Calculated properties

| Formula | Case | Method | Remark | Kinetic energy of the reflected He [eV] | Share of its energy that the reflected He keeps [%] | Exit angle of the reflected He (from the normal) [degrees] | Scattering angle of the reflected He (from its incident direction) [degrees] |
|---|---|---|---|---|---|---|---|
| bare (100) face of W | one impact of a neutral 8 eV He atom, incident along the normal, on a line that passes 0.19 Å from W 1.5 Å below the top and 0.21 Å from W 4.7 Å below the top, slab at 0 K | r2SCAN molecular dynamics | not checked against measurements; one trajectory, not a mean | 7.37 | 92.1 | 21 | 159 |